Compound; Space group; Case; Method; Remark; Result
orthorhombic AgLi2As; #63; with the lattice vectors of Li2AgSb; DFT (PBE); doubtful; directionally averaged hole effective mass (harmonic mean) 0.279 m_0
trigonal ordered Mg0.5Cd0.25Zn0.25O; #156; -; DFT-LDA; -; "directionally averaged hole effective mass (harmonic mean) 0.932 m_0; Voigt–Reuss–Hill shear modulus 34.68 GPa; Young's modulus (Voigt–Reuss–Hill average) 95.30 GPa; c11 171.5 GPa; c12 101.6 GPa"
SrBaHf2O6; P4/mmm; -; vdW-DF-cx; doubtful; directionally averaged hole effective mass (harmonic mean) 1.216 m_0
monoclinic In2Cu3ScO6; #12; +1.5% [010] uniaxial strain; DFT (PBEsol); doubtful; directionally averaged hole effective mass (harmonic mean) 3.154 m_0
Cd3MnTe4; Pmm2; +1.5% biaxial strain in the (001) plane; DFT (PBEsol); -; "directionally averaged hole effective mass (harmonic mean) 0.274 m_0; highest spin magnetic moment among all atomic sites 4.114 Bohr magnetons; strain-induced change in total energy 1.755 meV atom⁻¹; average in-plane stress (tensile positive) 0.564 GPa"
rhombohedral Sn3HfO8; #166; -; DFT (PBE); -; directionally averaged hole effective mass (harmonic mean) 1.469 m_0
cubic Sn2YKO6; #225; -; DFT (PBEsol); doubtful; directionally averaged hole effective mass (harmonic mean) 0.989 m_0
WMoSe2Te2; P3m1; -; DFT-LDA; -; directionally averaged hole effective mass (harmonic mean) 1.045 m_0
Pb3Zr2TiO9; Amm2; -3% biaxial strain in the (100) plane; r2SCAN meta-GGA; doubtful; directionally averaged hole effective mass (harmonic mean) 0.715 m_0
hexagonal GaIn2LuO6; #187; -; r2SCAN meta-GGA; doubtful; directionally averaged hole effective mass (harmonic mean) 0.750 m_0
triclinic NbTaY3La3S14; #1; -; revTPSS; doubtful; directionally averaged hole effective mass (harmonic mean) 0.538 m_0
tetragonal ordered Hf0.25Zr0.75O2; #115; biaxial ε_∥ = -0.8%, (001) plane; rev-vdW-DF2; doubtful; directionally averaged hole effective mass (harmonic mean) 1.221 m_0
B5As2Sb3; R3m; -; TPSS; -; directionally averaged hole effective mass (harmonic mean) 0.226 m_0
tetragonal SnTiCa2O6; #123; -; r2SCAN meta-GGA; doubtful; directionally averaged hole effective mass (harmonic mean) 1.146 m_0
monoclinic Cd3STe2; #8; biaxial ε_∥ = +2.4%, (001) plane; r2SCAN+rVV10; -; directionally averaged hole effective mass (harmonic mean) 0.226 m_0
half-Heusler CoZrAs; -; -; WC; -; directionally averaged hole effective mass (harmonic mean) 1.214 m_0